DFT results

r2SCAN run on 4H-silicon carbide, F_i–B_Si, lowest-energy configuration for each charge state (remark: not checked against measurements) finished: lowest eigenvalue of the elastic dipole tensor in charge state 0 (positive for lattice expansion) = -6.3 eV, intermediate principal elastic dipole component, charge 0 (sign convention: positive = expansive) = -4.2 eV, highest principal component of the elastic dipole tensor, P_max (charge state 0, positive for expansion of the host) = 27.6 eV
HSE06 run on monoclinic hafnium oxide (P21/c, monoclinic), v_O–S_O, at the lowest point of the migration energy curve (remark: a rival form or path lies close; not checked against measurements) finished: lowest principal value of the elastic dipole tensor for q = +2, EF = E_VBM (positive = expansive) = 6.0 eV, middle of the three eigenvalues of the elastic dipole P, charge state q = +2, Fermi level pinned at the VBM, P > 0 for expansion = 11.9 eV, largest elastic dipole eigenvalue at charge +2, Fermi energy at the valence-band maximum (positive if the lattice expands) = 16.1 eV